Calculated properties

the activated complex for phosphorus diffusion into the (111) face of iridium (1.7 P atoms/nm², between its most stable site on the surface and that 2.15 to 4.3 Å deep) was studied in rev-vdW-DF2 (remark: the saddle leads to a state with a displaced host atom), where its P local-mode frequency, lower of two normal to the migration path, host frozen equals 290 cm⁻¹ and its frequency ν of the stiffer of the two P vibrations perpendicular to the diffusion path, host held fixed equals 515 cm⁻¹.
phosphorus interstitial in the subsurface region of tetragonal MoSi<sub>2</sub>(112) (Si-terminated) (P areal density 1.2 nm⁻², energetically preferred site between 2.15 and 4.3 Å deep) was studied in rev-vdW-DF2 (remark: metastable, as a structure with a displaced host atom lies over 1 eV lower), where its lowest of the three vibrational frequencies of P (host atoms fixed) equals 288 cm⁻¹, its middle of the three vibrational frequencies of P (host atoms fixed) equals 372 cm⁻¹ and its vibrational wavenumber of P in the frozen host (highest of its three modes) equals 501 cm⁻¹.
Within rev-vdW-DF2, atomic P on the stepped Mo(321) surface (1.8 P/nm², most stable site) is found to have a lowest of the three vibrational frequencies of P (host atoms fixed) of 149 cm⁻¹, a middle of the three vibrational frequencies of P (host atoms fixed) of 251 cm⁻¹ and a vibrational wavenumber of P in the frozen host (highest of its three modes) of 290 cm⁻¹.
atomic P on the Si-terminated MnP-type RhSi(011) surface (axes b < a < c, 1.3 P atoms/nm², most stable site) was studied in rev-vdW-DF2, where its lowest of the three vibrational frequencies of P (host atoms fixed) equals 116 cm⁻¹, its middle of the three vibrational frequencies of P (host atoms fixed) equals 253 cm⁻¹ and its vibrational wavenumber of P in the frozen host (highest of its three modes) equals 306 cm⁻¹.
Within rev-vdW-DF2, atomic phosphorus on Al(111) (2.0 P/nm², most stable site) is found to have a lowest of the three vibrational frequencies of P (host atoms fixed) of 218 cm⁻¹, a middle of the three vibrational frequencies of P (host atoms fixed) of 227 cm⁻¹ and a vibrational wavenumber of P in the frozen host (highest of its three modes) of 301 cm⁻¹.